Simulation summary

ScGaIn2O6 (R3) was studied in MACE-MPA-0 (machine-learned potential), where its bulk modulus B0 equals 159 GPa.